crystal & symmetry & case & method & remark & result & experimental value \\
\hline
tantalum(IV) sulfide (TaS₂) & - & 2D form, same cell size and shape as TaSe₂ & r²SCAN & - & work function φ 5.2 eV & - \\
ZrTi2N3 & I4/mmm & - & PBE & - & DOS near EF (about ±0.2 eV) 0.395 states/eV per atom & - \\
MgZn3O4 & P3m1 & - & SevenNet-0 (machine-learned potential) & - & E_form -1.8 eV per atom & - \\
LaZn & Pm-3m, no. 221 & - & rSCAN & - & bulk modulus B 49 GPa & - \\
Cd₃Mg₂O₅ & Imm2, no. 44 & - & PBEsol & - & calculated bandgap 0.6 eV & - \\
Al₃Fe & Pm-3m, no. 221 & - & PBE & doubtful & DOS near EF (about ±0.2 eV) 0.761 states/eV per atom; Fermi-surface average of vF 3.618 10⁵ m/s; GH 67.28 GPa; VRH Young's modulus 172.1 GPa; elastic stiffness constant C11 191.1 GPa; elastic stiffness constant C12 99.38 GPa & Al3Fe (C2/m): Young's modulus = 130 GPa \\
NbPdS₆Ta & - & 2D form, under an in-plane biaxial strain of +3% & PBEsol & - & work function φ 5.7 eV & - \\
palladium monosilicide (PdSi) & Pmmn, no. 59 & - & PBEsol & - & E_form -0.6 eV per atom & PdSi (Pnma): formation enthalpy = -57.8 kJ/mol \\